First-principles data

Ti2W5 (Fmmm), +1.5% uniaxial strain along [001] / PET-MAD-S 1.6 (machine-learned potential) / strain energy: 2.342 meV atom⁻¹ / stress along the uniaxial loading direction (positive for tension): 3.131 GPa
vacancy-ordered double perovskite rubidium hafnium chloride / PBE / ΔH_f: -2.0 eV/atom
MoFeSn (P63/mmc), -2% biaxial strain in the (0001) plane / PET-OMat-S (machine-learned potential) / cell volume per atom: 15 Å3/atom
β-diniobium nitride / LDA / D(E) averaged from about 0.2 eV below to about 0.2 eV above E_F: 0.385 states/eV per atom